{"compound": "YPaO4", "space_group": "No. 123", "system": "temperature: 300", "method": "Boltzmann equation in the hybrid HSE06", "mean lattice thermal conductivity at 300 K by the Boltzmann equation in HSE06 [W/(m K)]": 10.93, "lattice thermal conductivity in its worst direction at 300 K by the Boltzmann equation in HSE06 [W/(m K)]": 9.31, "ratio of the best direction's lattice thermal conductivity to the worst's at 300 K by the Boltzmann equation in HSE06": 1.26, "mean width of the phonons, as a share of their frequency, at 300 K by the Boltzmann equation in HSE06 [%]": 2.74, "share of the lattice thermal conductivity that is tunnelling between modes at 300 K by the Boltzmann equation in HSE06 [%]": 5.10}
{"compound": "Ag2ZnGeTe4", "space_group": "Pc", "method": "perturbation theory (r2SCAN)", "electronic permittivity, as AMSET was given it": 10.5}
{"compound": "Li2Zn3Ge3O4N4", "space_group": "No. 81", "method": "hybrid DFT (HSE06)", "net magnetic moment [μB/atom]": 0.00}
{"compound": "K3V5O14", "space_group": "P-1", "system": "temperature: 300", "method": "Boltzmann equation in PET-OMat, on a structure that the potential relaxed and DFT didn't", "mean lattice thermal conductivity at 300 K by the Boltzmann equation in a learned potential [W/(m K)]": 0.60, "lattice thermal conductivity in its best direction at 300 K by the Boltzmann equation in a learned potential [W/(m K)]": 0.65, "lattice thermal conductivity in its worst direction at 300 K by the Boltzmann equation in a learned potential [W/(m K)]": 0.53, "ratio of the best direction's lattice thermal conductivity to the worst's at 300 K by the Boltzmann equation in a learned potential": 1.23, "mean lattice thermal conductivity with one isotope of each element at 300 K by the Boltzmann equation in a learned potential [W/(m K)]": 0.60, "mean width of the phonons, as a share of their frequency, at 300 K by the Boltzmann equation in a learned potential [%]": 5.12}
{"compound": "RbCu3Se2", "space_group": "R-3m", "system": "(01-15) surface", "method": "r2SCAN+rVV10", "remark": "perhaps lowered by a distortion", "surface energy [J/m2]": 0.24}
{"compound": "ordered PtHg0.25Zn0.75", "space_group": "No. 47", "system": "(401) slab", "method": "DFT (r2SCAN)", "work function [eV]": 4.97}
{"compound": "V2MoO8", "space_group": "Cmm2", "method": "hybrid DFT (HSE06)", "computed least direct gap [eV]": 2.61}
{"compound": "CaPtSi", "space_group": "No. 198", "system": "(110) slab", "method": "DFT (r2SCAN)", "work function [eV]": 2.92}
{"compound": "Ba3LaAlTiO8", "space_group": "No. 7", "method": "DFT (r2SCAN)", "volume [Å³/atom]": 16.5}
{"compound": "Ge3N4", "space_group": "No. 215", "system": "(100) slab", "method": "DFT (r2SCAN)", "ionization energy [eV]": 5.61}
{"compound": "2H-NbTe2", "method": "r2SCAN+rVV10", "shear modulus [GPa]": 22, "Young's modulus [GPa]": 53}
{"compound": "As2Se3", "space_group": "No. 12", "method": "HSE06+D3", "computed band gap [eV]": 0.96, "observed": "As2Se3 (amorphous): optical gap 1.76 eV (Tauc plot)"}
{"compound": "ordered Ag2Mg0.5Cd0.5GeTe4", "space_group": "No. 81", "system": "temperature: 900, bands: hse06, carriers: holes, doping: 19", "method": "AMSET without the carriers' screening of phonons (r2SCAN's bands fitted to HSE06's, with spin-orbit coupling)", "Seebeck coefficient with 10¹⁹ holes per cm³ at 900 K by AMSET [μV/K]": 414, "peak power factor with holes at 900 K by AMSET [μW/(cm K²)]": 18.0, "peak power factor with holes at 900 K by AMSET along the best axis [μW/(cm K²)]": 19.7, "ratio of the best axis's peak power factor with holes at 900 K by AMSET to the worst axis's at that doping": 1.4, "peak figure of merit with holes at 900 K for an assumed lattice": 1.05}
{"compound": "Hf2SnO2", "space_group": "No. 139", "method": "DFT (r2SCAN)", "bulk modulus [GPa]": 154}
{"compound": "PtCuBe2", "space_group": "No. 225", "method": "r2SCAN+rVV10", "computed band gap [eV]": 0.00}
{"compound": "ordered Na0.5Li0.5BC", "space_group": "No. 187", "method": "TASK", "computed excess of the least direct gap over the band gap in TASK [eV]": 0.64}
{"compound": "BaCa4Ge2N6", "space_group": "No. 12", "method": "DFT (r2SCAN)", "formation energy [eV/atom]": -0.91}
{"compound": "Heusler Pd2HfAl", "method": "DFT (r2SCAN)", "density [g/cm³]": 10.67, "energy above competing phases [meV/atom]": -2, "cohesive energy [eV/atom]": 5.37, "states at Fermi level [per eV per atom]": 0.55}
{"compound": "Na3MgBiSe", "space_group": "No. 9", "method": "r2SCAN+rVV10", "formation energy [eV/atom]": -0.80}
{"compound": "Li3Pt4Ge", "space_group": "Cmmm", "method": "DFT (r2SCAN)", "volume [Å³/atom]": 13.0}
{"compound": "ordered Na2In0.5Ga1.5BiSb7", "space_group": "No. 6", "system": "temperature: 300", "method": "r2SCAN+rVV10", "lattice thermal conductivity in its best direction at 300 K by the Boltzmann equation in r2SCAN [W/(m K)]": 0.85, "mean lattice thermal conductivity with one isotope of each element at 300 K by the Boltzmann equation in r2SCAN [W/(m K)]": 0.47, "share of the heat-carrying phonons' scattering that is by four-phonon collisions at 300 K by the Boltzmann equation in r2SCAN [%]": 24.6, "free path beyond which half of the heat is carried at 300 K by the Boltzmann equation in r2SCAN [nm]": 7.4, "lattice thermal conductivity along a at 300 K by the Boltzmann equation in r2SCAN [W/(m K)]": 0.26, "lattice thermal conductivity along b at 300 K by the Boltzmann equation in r2SCAN [W/(m K)]": 0.85}
{"compound": "Nb4C3Cl2", "space_group": "No. 164", "system": "spin-orbit: if heavy", "method": "isotropic Eliashberg theory in r2SCAN", "superconducting temperature by isotropic Eliashberg theory [K]": 7.1}
{"compound": "ordered SnTe0.2S0.8", "space_group": "No. 36", "method": "DFT (r2SCAN)", "formation energy [eV/atom]": -0.42}
{"compound": "SrLaRh2O6", "space_group": "Pmn21", "system": "(100) surface", "method": "DFT (r2SCAN)", "surface energy [J/m2]": 1.40}